DFT results

## gas-phase reaction SiF3CH3 → CH3F + SiF2
optB88-vdW//PBE0-D3(BJ) results
remark: the same calculation in ωB97M-V missed its lab check on main-group barriers
transition-state enthalpy relative to reactants at 298 K, one step: 450.5 kJ/mol

## gas-phase reaction SiH3(OiPr) → SiH4 + Me2CO
CCSD(T)//PBE0-D3(BJ) results
remark: not checked against measurements
HTS − H_reactants at 298 K, single step: 287.0 kJ/mol

## the gas-phase reaction CH3CH2OH + cyclo[OSiH2OSiH2] → CH3CH2OSiH2OSiH2OH, second reactant: a molecular model of a siloxane ring of two Si; surface modeled: silica
r²SCAN-D4//ωB97X-D3(BJ) results
remark: not checked against measurements
enthalpy of activation at 298 K (singlet pathway, from separated reactants): 11.9 kJ/mol

## gas-phase reaction MoO2Br2 + Si(OH)(CH3)(OSiH3)2 → MoO(OSi(CH3)(OSiH3)2)(OH)Br2, second reactant: a molecular model of a silanol beside a methyl; surface modeled: a low-k organosilicate
r²SCAN-D4//ωB97X-D3(BJ) results
remark: not checked against measurements
enthalpy of activation at 298 K (singlet pathway, from separated reactants): 45.9 kJ/mol

## the gas-phase reaction HfCpCl3 + HOSiH2OSiH2OH → Hf(OSiH2OSiH2OH)CpCl2 + HCl, path: proton relay through the neighboring OH; second reactant: a molecular model of a pair of neighbouring silanols; surface modeled: silica
PW6B95-D3(BJ)//ωB97X-D3(BJ) results
remark: not checked against measurements; the direct proton transfer may be lower
enthalpy of activation at 298 K (singlet pathway, from separated reactants): 0.2 kJ/mol

## gas-phase reaction SbH2F → SbH + HF
ωB97M-V//PBE0-D3(BJ) results
remark: not checked against measurements; the products need a change of spin
HTS − H_reactants at 298 K, single step: 223.3 kJ/mol
ΔG^‡ for one step at 298 K, 1 bar: 221 kJ/mol
ΔG^‡ for one step at 500 K, 1 bar: 219 kJ/mol
ΔG^‡ for one step at 700 K, 1 bar: 218 kJ/mol

## SiCl(CH₃)₃ + SiH₃N(CH₃)₂ → Si(CH₃)₃(N(CH₃)₂) + SiH₃Cl ligand-transfer reaction in the gas phase
r²SCAN-D4//ωB97X-D3(BJ) results
remark: not checked against measurements
enthalpy of activation at 298 K (singlet pathway, from separated reactants): 113.9 kJ/mol

## the gas-phase reaction SiH3(NCO) → SiH2 + HNCO
r²SCAN-D4//PBE0-D3(BJ) results
remark: not checked against measurements; the saddle lies below the separated products
HTS − H_reactants at 298 K, single step: 310.8 kJ/mol

## gas-phase protolysis Rh(C2H4)2Cp + CH3OH → Rh(C2H4)2(CH3O) + CpH
PW6B95-D3(BJ)//ωB97X-D3(BJ) results
remark: the same calculation in ωB97M-V missed its lab check on activation energies; the saddle lies below the separated products
enthalpy of activation at 298 K (singlet pathway, from separated reactants): 125.7 kJ/mol

## gas-phase reaction Al(OiPr)3 + H2O → Al(OH)(OiPr)2 + iPrOH
PBE0-D3(BJ) results
remark: not checked against measurements; the saddle lies below the separated products; the reactants first form a complex; the barrier from the reactants' complex may be much higher
ΔH‡ (298 K), one step, relative to separated reactants: -67.1 kJ/mol
entropy of activation at 298 K and 1 bar (elementary step, from separated reactants): -150 J/(mol K)

## gas-phase reaction ZnCl(NEtMe) → ZnHCl + MeN=CHMe
r²SCAN-D4//PBE0-D3(BJ) results
remark: not checked against measurements
HTS − H_reactants at 298 K, single step: 160.4 kJ/mol

## vapor-phase conversion of NbCl₅ to Nb(CH₃CH(CH₃)O)Cl₄ by protonolysis with CH₃CH(CH₃)OH (byproduct HCl)
PBE0-D3(BJ)//ωB97X-D3(BJ) results
remark: the same calculation in ωB97M-V missed its lab check on activation energies
enthalpy of activation at 298 K (singlet pathway, from separated reactants): -15.1 kJ/mol

## gas-phase reaction NbEt5 → NbHEt4 + C2H4
PBE0-D3(BJ)//ωB97M-V results
remark: not checked against measurements
HTS − H_reactants at 298 K, single step: 111.2 kJ/mol

## the gas-phase oxidative addition CuI + H2 → CuH2I
CCSD(T)//ωB97X-D3(BJ) results
remark: the same calculation in ωB97M-V missed its lab check on activation energies; a large T1 diagnostic; its basis overbinds saddles with such heavy atoms, so the barrier is probably too low
ΔH‡ (298 K, triplet path, vs. separated reactants): 329.4 kJ/mol

## gas-phase reaction Zr(tBu)4 → ZrH(tBu)3 + Me2C=CH2
ωB97M(2)//PBE0-D3(BJ) results
remark: not checked against measurements
HTS − H_reactants at 298 K, single step: 139.0 kJ/mol

## gas-phase reaction CH3CH2SH + Si(NH2)(OSiH3)3 → NH3 + Si(OSiH3)3(SCH2CH3), second reactant: a molecular model of an amino group on oxide; surface modeled: silicon oxynitride
r²SCAN-D4//ωB97X-D3(BJ) results
remark: not checked against measurements
enthalpy of activation at 298 K (singlet pathway, from separated reactants): 91.0 kJ/mol